Computed values

Crystal	Case	Method	Remark	E_pot relative to the resting slab plus the isolated projectile [eV]
monolayer of WSe2	one impact of a neutral 35 eV Ar atom, incident along the normal, aimed at a point 0.1 Å from the middle of the widest gap between the top atoms, on a line that passes 1.81 Å from Se at the top and 1.94 Å from Se at the top, slab at 0 K, at the moment of the greatest force on the projectile	PBEsol on r2SCAN geometries	not checked against measurements; one trajectory, not a mean	11.66
reconstructed, unterminated β-Si₃N₄(0001) slab	one impact of a neutral 50 eV Ar atom, incident along the normal, aimed at a point 0.1 Å from the highest atom, which is N, on a line that passes 0.10 Å from N at the top and 1.47 Å from Si 0.6 Å below the top, slab at 0 K, at the moment of the greatest force on the projectile	PBEsol on r2SCAN geometries	not checked against measurements; one trajectory, not a mean	16.70
rearranged amorphous SiO₂ with F	one impact of a neutral 25 eV Xe atom, incident along the normal, on a line that passes 0.56 Å from F 1.4 Å below the top and 0.92 Å from Si 2.3 Å below the top, slab at 0 K, at the moment of the greatest force on the projectile	RPBE on r2SCAN geometries	not checked against measurements; one trajectory, not a mean; a learned potential made the glass	4.83
bare MgO(100)	one impact of a neutral 25 eV Ar atom, incident along the normal, aimed at a point 0.1 Å from the middle of the widest gap between the top atoms, on a line that passes 1.40 Å from O at the top and 1.45 Å from Mg at the top, slab at 0 K, at the moment of the greatest force on the projectile	PBEsol on r2SCAN geometries	not checked against measurements; one trajectory, not a mean	10.99
chlorinated monoclinic HfO2(-111), with 2.3 terminal Cl and 6.9 bridging Cl per nm²	one impact of a neutral 50 eV Ar atom, incident along the normal, on a line that passes 0.48 Å from Cl 1.1 Å above the top and 1.72 Å from Hf 0.6 Å below the top, slab at 0 K, at the moment of the greatest force on the projectile	RPBE on r2SCAN geometries	not checked against measurements; one trajectory, not a mean	22.39
bare non-crystalline Al₂O₃	one impact of a neutral 35 eV Ar atom, incident along the normal, aimed at a point 0.1 Å from the highest atom, which is O, on a line that passes 0.10 Å from O at the top and 1.49 Å from Al 0.5 Å below the top, slab at 0 K, at the moment of the greatest force on the projectile	DFT (r2SCAN)	not checked against measurements; one trajectory, not a mean; a learned potential made the glass	12.53
GaN(0001) carrying 3 Cl per 4 outermost Ga	one impact of a neutral 35 eV Ar atom, incident along the normal, on a line that passes 1.42 Å from Cl 1.8 Å above the top and 0.16 Å from Ga 0.1 Å below the top, slab at 0 K, at the moment of the greatest force on the projectile	PBEsol on r2SCAN geometries	not checked against measurements; one trajectory, not a mean	13.48
bare (110) face of Mo	one impact of a neutral 25 eV Ne atom, incident along the normal, on a line that passes 0.87 Å from Mo at the top and 0.84 Å from Mo 2.1 Å below the top, slab at 0 K, at the moment of the greatest force on the projectile	DFT (r2SCAN)	not checked against measurements; one trajectory, not a mean	15.87
bare Si₀.₅Ge₀.₅(100)-p(2×2) with asymmetric dimers	one impact of a neutral 15 eV Ar atom, incident along the normal, aimed at a point 0.1 Å from the highest atom, which is Ge, on a line that passes 0.09 Å from Ge at the top and 1.84 Å from Ge 1.7 Å below the top, slab at 0 K, at the moment of the greatest force on the projectile	DFT (r2SCAN)	not checked against measurements; one trajectory, not a mean	9.41
unsupported monolayer graphene	one impact of a neutral 50 eV Ar atom, incident along the normal, on a line that passes 0.76 Å from C at the top and 0.86 Å from C at the top, slab at 0 K, at the moment of the greatest force on the projectile	r2SCAN+rVV10 on r2SCAN geometries	not checked against measurements; one trajectory, not a mean	22.20
partially Br-substituted H–Si(111), one H per top Si atom before 7.8 H→Br exchanges per nm²	one impact of a neutral 25 eV Ar atom, incident along the normal, aimed at a point 0.1 Å from the highest Si atom, on a line that passes 0.10 Å from Br 2.2 Å above the top and 0.10 Å from Si at the top, slab at 0 K, at the moment of the greatest force on the projectile	PBEsol on r2SCAN geometries	not checked against measurements; one trajectory, not a mean	16.96
F-dosed clean W(110), 14.2 F atoms/nm²	one impact of a neutral 25 eV Ar atom, incident along the normal, aimed at a point 0.1 Å from the highest atom, which is F, on a line that passes 0.08 Å from F 1.6 Å above the top and 1.37 Å from W at the top, slab at 0 K, at the moment of the greatest force on the projectile	r2SCAN+rVV10 on r2SCAN geometries	not checked against measurements; one trajectory, not a mean	10.63